Simulation summary

Ta₂ScLaO₈ (space group P2, monoclinic) was studied in PBEsol (remark: doubtful), where its me* equals 2.44 m₀. Within LDA, MoWS₄ (space group P-6m2, hexagonal) (+1.8% [1-100]/[0001] shear strain) (remark: doubtful) is found to have a me* of 0.52 m₀. pyrite-type SnO₂ was studied in PBE, where its me* equals 0.12 m₀. Experimentally, SnO2 (P42/mnm) has an electron mass of 0.3 m_e (density-of-states). Within LDA, a two-dimensional crystal of SnS (biaxially strained in plane by +1.5%) is found to have a me* of 0.17 m₀. Within r2SCAN, GeSiO₄ (space group Cmmm, orthorhombic) is found to have a me* of 0.36 m₀. Within r2SCAN, pyrochlore In₂Si₂O₇ is found to have a me* of 0.31 m₀. Within rev-vdW-DF2, PbGeO₂ (space group Cm, monoclinic) (at 1 GPa) is found to have a me* of 0.46 m₀. Sc3Ga2AlN6 (space group P3m1) (-1.5% biaxial strain in the (0001) plane) was studied in PBE, where its me* equals 0.28 m₀.